{"formula": "cassiterite (SnO2)", "case": "P incorporated on the O sublattice", "xc": "DFT (r2SCAN)", "nearest-neighbour distance d_NN of P (neighbour: Sn), charge 0 [angstrom]": 2.32, "off-centre displacement of the P atom at charge 0 [angstrom]": 0.44}
{"formula": "alpha-SnO", "sg": "P4/nmm", "case": "interstitial P", "xc": "r2SCAN+rVV10", "nearest-neighbour distance d_NN of P (neighbour: Sn), charge -1 [angstrom]": 2.31}